crystal & symmetry & method & remark & formation energy per atom [eV/atom] \\
\hline
ordered In₁.₅Al₀.₅O₃ & R3, no. 146 & PBEsol+D3(BJ) & doubtful: it includes the strain energy of another functional's geometry & -2.0 \\